Calculated properties

Crystal; Symmetry; Theory; Result
In2SiS3; P-1, no. 2; HSE06; calculated min. direct gap 2.08 eV
zinc indium oxide Zn3In2O6; R3m, no. 160; r2SCAN; "ρ 6.19 g/cc; E_hull (compound itself excluded from the hull) 84 meV/atom; cohesive energy Ec 4.04 eV atom⁻¹"